First-principles data

HSE06 gives CaIrAl3Ga3 (P4mm) a density of states within about 0.4 eV of the Fermi level of 0.270 states/eV per atom.

PBEsol predicts that a C dopant on a N site in RuCaBN (No. 129) (1 in 8) has a density of states within about 0.4 eV of the Fermi level of 0.569 states/eV per atom.

HISS predicts that neutral Sc on the La site in ScLaMg6 (No. 123) (32-atom cell) has a density of states within about 0.4 eV of the Fermi level of 0.423 states/eV per atom.

PBEsol predicts that a neutral Te vacancy (next to 1 Hf and 2 Nb) in a sheet of Hf2NbTe6 (27-atom cell) has a density of states within about 0.4 eV of the Fermi level of 0.453 states/eV per atom.

HSEsol gives RhRu3La2Ge4 (No. 115) a density of states within about 0.4 eV of the Fermi level of 0.334 states/eV per atom.

rev-vdW-DF2 predicts that SnMoSe4 (No. 59) has a density of states within about 0.4 eV of the Fermi level of 0.480 states/eV per atom.

PBEsol gives Hf4C3O (Cmmm) a density of states within about 0.4 eV of the Fermi level of 0.228 states/eV per atom.

HSE12 predicts that a neutral Ti-site vacancy (next to 4 Cu and 4 Ru) in Cu2RuTi3 (No. 123) (24-atom cell) has a density of states within about 0.4 eV of the Fermi level of 0.412 states/eV per atom, a spin polarisation near the Fermi level of -12.81 % and a largest spin moment on one atom of 1.225 μB.

LDA predicts that a Mg dopant on an Ag site in AgIrMo5Ti (No. 25) (1 in 4) has a density of states within about 0.4 eV of the Fermi level of 0.991 states/eV per atom.

r2SCAN+SOC predicts that Ta3HfC4 (No. 139) has a density of states within about 0.4 eV of the Fermi level of 0.277 states/eV per atom.

HSE12s predicts that Al4NiY2Si2 (No. 139) has a density of states within about 0.4 eV of the Fermi level of 0.282 states/eV per atom.

r²SCAN predicts that a Cu dopant on a Co site in CoRuMg2Sb2 (No. 15) (1 in 4) has a density of states within about 0.4 eV of the Fermi level of 0.479 states/eV per atom, a spin polarisation near the Fermi level of 0.20 %, a net spin moment of the cell of 3.055 μB and a largest spin moment on one atom of 1.278 μB.

r²SCAN predicts that FeMo3Nb4 (No. 47) has a density of states within about 0.4 eV of the Fermi level of 0.707 states/eV per atom, a spin polarisation near the Fermi level of 10.01 % and a largest spin moment on one atom of 1.870 μB.

r²SCAN gives a Si dopant on a Ge site (site 1 of 2) in Y8Ge5Te (No. 82) (1 in 10) a density of states within about 0.4 eV of the Fermi level of 0.663 states/eV per atom.

rVV10 predicts that a neutral N interstitial in Sb8Te3 (C2/m) (33-atom cell) has a density of states within about 0.4 eV of the Fermi level of 0.256 states/eV per atom.

LDA gives a Ni dopant on a Co site in Zn3Co2Hf3 (No. 157) (1 in 6) a density of states within about 0.4 eV of the Fermi level of 0.678 states/eV per atom.